First-principles data

Crystal	Space group	System	Theory	Remark	Result
4H-silicon carbide	-	As–vacancy defect pair (As_Si–Va_Si), in the lowest form on its migration path	r²SCAN	a rival form or path lies close; not checked against measurements	V_rel (q = +1, E_F = VBM) -6.1 Å³; defect relaxation volume in charge state +1 at E_F = E_CBM -5.7 Å³
dihafnium silicide (Hf2Si)	I4/mcm	exchange of a host Hf atom with a neighboring Hf vacancy, 2.91 Å jump with fractional vector -0.31, 0.31, 0	GGA-PBEsol	not checked against measurements	migration barrier 0.73 eV
the gas-phase silylation Rh(acac)(cod) + Si2H6 → Rh(SiH3)(cod) + SiH3OC(CH3)(CHC(CH3)(O))	-	acac: acetylacetonate, cod: 1,5-cyclooctadiene	ωB97X-D3(BJ)	-	ΔS_TS (298 K, 1 bar, singlet, step 2 of 2, vs. separated reactants) -182.7 J/(mol K); zero-point part of the activation enthalpy with respect to the separated reactants in step 2 of the 2-step singlet mechanism 8.0 kJ/mol
substrate-free film of 2 cation layers cut parallel to (100) from crystalline TiO2 of the α-PbO2 structure type (Pbcn)	-	indexed on a 4.5 × 5.5 × 4.9 Å cell, bare	one-shot HSE06 on r2SCAN+rVV10 orbitals and geometries	not checked against measurements; the film left that phase as it relaxed, and what it became depends on the search; the k-mesh can miss a band edge	VBM depth below the mean vacuum level of the two faces 8.93 eV
diamond cubic Si	Fd-3m	interstitial Cr	DD-RSH-CAM	-	d_NN(Cr–Si) at q = +1 2.47 angstrom; d_NN(Cr–Si) at q = 0 2.47 angstrom
free pair of neutral nitrogen and iodine atoms	-	lowest electronic state found, relative to the separate atoms	scalar-relativistic ωB97M-V	not checked against measurements	two-body interaction energy at 1.8 Å separation -1.608 eV; two-body interaction energy at 2 Å separation -1.878 eV
bare CoSi2(111), ending in a Si-Co-Si trilayer	-	Al atom (bonded to 3 Cl, and to Co of the surface) of intact adsorbed AlCl3, coverage 0.91 per nm²	r2SCAN on r2SCAN+rVV10 geometries	-	Bader charge on Al in the ground state 2.22 e; Bader charge of Al with the core hole (hole charge included) 1.64 e; Bader electrons gained by the adsorbate upon core-hole creation (overestimates the charge transfer) 1.28
α-cristobalite SiO2(101) surface with 4.9 single silanol groups per nm²	-	O atom (in C4H12NOSi; bonded to H and Si; accepting an H bond from O, donating an H bond to O) of the adsorbed product of the step O-SiH2(NEt2)* + N2O → O-SiH(NEt2)(OH)* + N2 (earlier: SiH2(NEt2)2 binds at O-H and loses NEt2 as HNEt2), coverage 0.61 per nm²	HSE06 ΔSCF on r2SCAN+rVV10 geometries	its lab check passed, but had no case like this; the product may have lower forms	oxygen 1s ionisation energy referred to the adsorbate-free surface's vacuum level after calibration against a single measured line 538.20 eV; ΔE_B(O 1s) relative to the substrate line 0.25 eV
gas-phase dissociative electron attachment e⁻ + SiH3(nPr) → SiH2(nPr)⁻ + H	-	-	r2SCAN-D4//ωB97X-D3(BJ)	not checked against measurements	reaction threshold energy from thermochemistry at 0 K 2.64 eV
additional Ru atom in BPSG containing three B and two P atoms for every 14 Si atoms	-	mean over cells' lowest sites	r²SCAN	not checked against measurements; the glass is a bond-switching model	(+1/+2) thermodynamic transition level above the valence band edge 1.60 eV; (0/+1) thermodynamic transition level above the valence band edge 3.12 eV; acceptor ionization energy (-1/0) 3.91 eV
methyl-terminated OSG (SiCOH) with Me/Si ≈ 0.67 (Si27C18O45H54 cell)	-	reaction Si-CH3 + CH3OH → Si-OCH3 + CH4 of one molecule with one Si-CH3 bond, at one 1.83 Å bond picked as typical, with the attacked Si bonded to 3 O and 1 C, and the leaving C to 3 H and 1 Si at angles of 108°, 111° and 113° to the bond	rev-vdW-DF2 on r2SCAN+rVV10 geometries	not checked against measurements; the glass is a bond-switching model	pre-reactive complex energy relative to the separated reactants (free molecule and empty glass) 0.05 eV
SiH3SiH2 on the Si-terminated (10-12) surface of TaSi2 precovered with 9.2 Cl/nm²	-	1.53 nm² cell	rev-vdW-DF2	the surface itself rearranges; the layer rearranges into a higher form than its reference, and a lower one may exist; may include a further rebuilding of the surface; the layer is metastable	nearest-neighbor distance from adsorbate Si to surface Si 2.37 angstrom; longest intra-adsorbate Si-H bond length 1.50 angstrom; r(Si–Si) within the adsorbate 2.35 angstrom